DFT results

a-InGaZnO4 at a low density of 5.53 g/cm³, O atom (bonded to 1 In, 1 Ga and 1 Zn; 3.79 Å from the defect) at an O vacancy (charge 0; the missing O was bonded to 1 In, 1 Ga and 1 Zn; nearest metals Zn at 2.2 Å, In at 2.2 Å, Ga at 2.6 Å, Zn at 3.2 Å and Zn at 3.3 Å) by HSE06 on r²SCAN geometries (remark: such values missed their lab check; a learned potential made the glass; it may ionize in a larger cell; the sign means little, as η is near 1) -> quadrupole coupling C_Q of ¹⁷O -4.89 MHz